Calculated properties

formula; symmetry; method; bulk elastic modulus [GPa]
Ca2Ge2Si; C2/m; r²SCAN; 51
Ca3P6O6N8; P-3; r²SCAN; 96
Cr2VTe4; C2/m; r²SCAN; 52
V2Ni9Si; P4/mmm; r²SCAN; 232